Computed values

Q: What does ωB97M-V//PBE0-D3(BJ) in PySCF give for the gas-phase reaction Hf(iPr)(OMe)3 → HfH(OMe)3 + propene (remark: not checked against measurements)?
A: The ΔH‡_298K for a single step is 145.5 kJ/mol.

Q: What does r²SCAN-D4//ωB97X-D3(BJ) give for the gas-phase reaction Ru(C2H5)Cp(CO)2 + Si(OH)(NH2)3 → Ru(OSi(NH2)3)Cp(CO)2 + C2H6 (second reactant: a molecular model of a silanol on nitride; surface modeled: silicon nitride) (remark: not checked against measurements)?
A: The activation enthalpy at 298 K relative to the separated reactants on the singlet surface is 172.9 kJ/mol.

Q: What does PBE0-D3(BJ)//ωB97X-D3(BJ) give for the gas-phase ligand exchange Cu(dmap)2 + SiH2Cl2 → Cu(dmap)Cl + SiH2ClOCH(CH2N(CH3)2)(CH3) (dmap: 1-dimethylamino-2-propoxide) (remark: not checked against measurements; the saddle lies below the separated products)?
A: The H(TS) − H(separated reactants) at 298 K on the doublet (S = 1/2) surface is -50.1 kJ/mol.

Task: estimate the PW6B95-D3(BJ)//ωB97X-D3(BJ) result for the gas-phase abstraction WO2Cl2 + H → WO2Cl + HCl (remark: the same calculation in ωB97M-V missed its lab check on activation energies; the saddle lies below the separated products; strong spin-orbit coupling is left out).
Answer: H(TS) − H(separated reactants) at 298 K on the doublet (S = 1/2) surface 13.3 kJ/mol

Q: What does CCSD(T)//ωB97M-V give for the gas-phase reaction Ti(nBu)(NMe2)3 → TiH(NMe2)3 + C4H8 (C4H8: 1-butene) (remark: not checked against measurements)?
A: The ΔH‡_298K for a single step is 145.7 kJ/mol.

Task: estimate the r²SCAN-D4//ωB97X-D3(BJ) result for the gas-phase reaction Hf(CH3O)(MeCp)2(CH3) + Si(OH)(NH2)3 → Hf(OSi(NH2)3)(CH3O)(MeCp)2 + CH4 (second reactant: a molecular model of a silanol on nitride; surface modeled: silicon nitride) (remark: not checked against measurements).
Answer: activation enthalpy at 298 K relative to the separated reactants on the singlet surface 14.7 kJ/mol

Task: estimate the r²SCAN-D4//ωB97X-D3(BJ) result for the gas-phase oxidative addition Ru(CO)4 + CH4 → RuH(CH3)(CO)4 (remark: the same calculation in ωB97M-V missed its lab check on activation energies).
Answer: activation enthalpy at 298 K relative to the separated reactants on the singlet surface 53.6 kJ/mol

Task: estimate the PBE0-D3(BJ)//ωB97X-D3(BJ) result for the gas-phase reaction SiCl4 + (CH3)3CNH2 → SiCl3NHC(CH3)3 + HCl (remark: the same calculation in ωB97M-V missed its lab check on activation energies).
Answer: activation enthalpy at 298 K relative to the separated reactants on the singlet surface 44.4 kJ/mol

Task: estimate the PBE0-D3(BJ)//ωB97X-D3(BJ) result for the bimolecular oxidative-addition reaction between RhCl(PF3)(g) and N2H4(g) producing Rh(NH2)2Cl(PF3)(g) (remark: the same calculation in ωB97M-V missed its lab check on activation energies).
Answer: 298 K activation enthalpy for the triplet channel measured from the separated-reactant asymptote 44.4 kJ/mol

Task: estimate the r²SCAN-D4//PBE0-D3(BJ) result for the gas-phase reaction Co(MeCp)2 + H2O → Co(MeCp)(OH) + MeCpH (remark: not checked against measurements; the saddle lies below the separated products; a ground state's spin is unsure; the products need a change of spin; the barrier from the reactants' complex may be much higher).
Answer: enthalpy of activation, ΔH‡, at T = 298 K for a single step, with separated reactants as the zero of enthalpy 95.4 kJ/mol

Q: What does r²SCAN-D4//PBE0-D3(BJ) give for the gas-phase reaction V(NtBu)(NMe2)3 → V(NtBu)H(NMe2)2 + MeN=CH2 (remark: not checked against measurements)?
A: The ΔH‡_298K for a single step is 187.8 kJ/mol.

Task: estimate the ωB97M-V//PBE0-D3(BJ) result for the gas-phase reaction W(OMe)6 + H2O → W(OH)(OMe)5 + MeOH (remark: not checked against measurements; the barrier from the reactants' complex may be much higher).
Answer: enthalpy of activation, ΔH‡, at T = 298 K for a single step, with separated reactants as the zero of enthalpy 55.2 kJ/mol, apparent Gibbs free energy barrier of the single step at 298 K and 1 bar, relative to infinitely separated reactants 112 kJ/mol, apparent Gibbs free energy barrier of the single step at 500 K and 1 bar, relative to infinitely separated reactants 147 kJ/mol and apparent Gibbs free energy barrier of the single step at 700 K and 1 bar, relative to infinitely separated reactants 182 kJ/mol

Q: What does r²SCAN-D4//PBE0-D3(BJ) give for the gas-phase reaction GaH2(NH2) → GaH + NH3 (remark: not checked against measurements)?
A: The ΔH‡_298K for a single step is 243.4 kJ/mol.

Task: estimate the ωB97M-V//PBE0-D3(BJ) result for the gas-phase reaction B(NEtMe)3 → B(NHMe)(NEtMe)2 + C2H4 (remark: not checked against measurements).
Answer: ΔH‡_298K for a single step 290.0 kJ/mol, Δ‡G (one step, 298 K, 1 bar) 288 kJ/mol, Δ‡G (one step, 500 K, 1 bar) 287 kJ/mol and Δ‡G (one step, 700 K, 1 bar) 286 kJ/mol

Q: What does ωB97M(2)//PBE0-D3(BJ) give for the gas-phase reaction SbH2(SMe) → SbH + MeSH (remark: not checked against measurements; the products need a change of spin)?
A: The ΔH‡_298K for a single step is 157.4 kJ/mol.

Task: estimate the PBE0-D3(BJ)//ωB97X-D3(BJ) result for the gas-phase reaction WCl5 + B(OH)(OSiH3)2 → W(OB(OSiH3)2)Cl4 + HCl (second reactant: a molecular model of boron's hydroxyl; surface modeled: silica) (remark: not checked against measurements; strong spin-orbit coupling is left out).
Answer: H(TS) − H(separated reactants) at 298 K on the doublet (S = 1/2) surface 8.8 kJ/mol

Q: What does ωB97M(2)//PBE0-D3(BJ) give for the gas-phase reaction Mo(OiPr)5 → MoH(OiPr)4 + Me2CO (remark: not checked against measurements; the saddle lies below the separated products)?
A: The ΔH‡_298K for a single step is 154.5 kJ/mol.

Task: estimate the r²SCAN-D4//PBE0-D3(BJ) result for the gas-phase reaction Ta(CH3O)5 → Ta(CH3O)3(HCHO) + CH3OH (remark: the same calculation in ωB97M-V missed its lab check on main-group barriers; the saddle lies below the separated products).
Answer: activation enthalpy ΔH‡ at 298 K, one step 177.6 kJ/mol

Q: What does CCSD(T)//ωB97X-D3(BJ) give for the gas-phase oxidative addition Ir(C2H4)Cp + H2O → IrH(C2H4)Cp(OH) (remark: the same calculation in ωB97M-V missed its lab check on activation energies; its basis overbinds saddles with such heavy atoms, so the barrier is probably too low)?
A: The activation enthalpy at 298 K relative to the separated reactants on the singlet surface is 2.6 kJ/mol.

Q: What does RPBE//PBE0-D3(BJ) give for the gas-phase reaction SiH3CH3 → CH4 + SiH2 (remark: the same calculation in ωB97M-V missed its lab check on main-group barriers)?
A: The activation enthalpy ΔH‡ at 298 K, one step is 265.2 kJ/mol.

Task: estimate the PBE0-D3(BJ)//ωB97X-D3(BJ) result for the gas-phase ligand exchange SnCl4 + SiH2I2 → SnCl3I + SiH2ClI (remark: not checked against measurements).
Answer: activation enthalpy at 298 K relative to the separated reactants on the singlet surface 84.6 kJ/mol

Q: What does PW6B95-D3(BJ)//ωB97X-D3(BJ) give for the gas-phase addition of SiH4 to VOCl3 to form V(SiH3)(OH)Cl3 (remark: not checked against measurements)?
A: The activation enthalpy at 298 K relative to the separated reactants on the singlet surface is 159.3 kJ/mol.

Q: What does ωB97M-V//PBE0-D3(BJ) give for the gas-phase reaction ZrCp(NMe2)3 + HF → ZrF(NMe2)3 + CpH (remark: not checked against measurements; the barrier from the reactants' complex may be much higher)?
A: The enthalpy of activation, ΔH‡, at T = 298 K for a single step, with separated reactants as the zero of enthalpy is 34.7 kJ/mol, the apparent Gibbs free energy barrier of the single step at 298 K and 1 bar, relative to infinitely separated reactants is 77 kJ/mol, the apparent Gibbs free energy barrier of the single step at 500 K and 1 bar, relative to infinitely separated reactants is 106 kJ/mol and the apparent Gibbs free energy barrier of the single step at 700 K and 1 bar, relative to infinitely separated reactants is 136 kJ/mol.

Task: estimate the ωB97M(2)//ωB97M-V result for the gas-phase reaction PH2(CF3) → PH + CHF3 (remark: not checked against measurements; the program warned about an electronic state; the products need a change of spin).
Answer: ΔH‡_298K for a single step 307.6 kJ/mol

Q: What does r²SCAN-D4//PBE0-D3(BJ) give for the gas-phase reaction AsH2(OH) → AsH + H2O (remark: not checked against measurements; the products need a change of spin)?
A: The ΔH‡_298K for a single step is 205.6 kJ/mol.

Q: What does PBE0-D3(BJ) give for the gas-phase reaction SnF4 + H2S → SnF3(SH) + HF (remark: not checked against measurements; the barrier from the reactants' complex may be much higher)?
A: The enthalpy of activation, ΔH‡, at T = 298 K for a single step, with separated reactants as the zero of enthalpy is -3.1 kJ/mol and the ΔS‡ (298 K, 1 bar), one step, relative to separated reactants is -137 J/(mol K).

Q: What does PBE0-D3(BJ) give for the gas-phase reaction Mo(CH2CHCH2)4 → Mo(CH2CHCH2)2(CH2CHCH) + CH3CHCH2 (remark: the same calculation in ωB97M-V missed its lab check on main-group barriers)?
A: The activation enthalpy ΔH‡ at 298 K, one step is 223.4 kJ/mol and the entropy change on activation at 298 K and 1 bar, one step is 15 J/(mol K).

Q: What does CCSD(T)//ωB97M-V give for the gas-phase reaction CoHI → Co + HI (remark: not checked against measurements; spin-orbit coupling is treated only roughly; a large T1 diagnostic)?
A: The ΔH‡_298K for a single step is 220.4 kJ/mol.

Task: estimate the PW6B95-D3(BJ)//ωB97X-D3(BJ) result for the gas-phase oxidative addition WCp2 + H2 → WH2Cp2 (remark: the same calculation in ωB97M-V missed its lab check on activation energies; strong spin-orbit coupling is left out).
Answer: 298 K activation enthalpy for the triplet channel measured from the separated-reactant asymptote 68.5 kJ/mol

Task: estimate the PW6B95-D3(BJ)//ωB97X-D3(BJ) result for the gas-phase reaction Hf(CH3O)(MeCp)2(CH3) + Si(NH2)4 → Hf(CH3O)(MeCp)2(NH2) + Si(CH3)(NH2)3 (second reactant: a molecular model of an amino group; surface modeled: silicon nitride) (remark: not checked against measurements; another of the model's groups binds in the highest saddle, which may lie too low; part of the path wasn't followed, so the barrier may be higher).
Answer: activation enthalpy at 298 K relative to the separated reactants on the singlet surface 78.1 kJ/mol

Task: estimate the PW6B95-D3(BJ)//ωB97X-D3(BJ) result for the gas-phase oxidative addition Rh(hfac)(CO) + NH3 → RhH(hfac)(NH2)(CO) (hfac: hexafluoroacetylacetonate) (remark: the same calculation in ωB97M-V missed its lab check on activation energies).
Answer: activation enthalpy at 298 K relative to the separated reactants on the singlet surface 0.4 kJ/mol

Task: estimate the r²SCAN-D4//ωB97X-D3(BJ) result for the reaction Ti(N(CH3)2)4(g) + SiH4(g) → Ti(N(CH3)2)3(SiH3)(g) + HN(CH3)2(g) (remark: not checked against measurements).
Answer: activation enthalpy at 298 K relative to the separated reactants on the singlet surface 115.6 kJ/mol